First-principles data

| Crystal | Space group | Theory | Computed energy gap [eV] |
|---|---|---|---|
| Rb3ClBr2 | P-3m1 | HSE06 | 5.48 |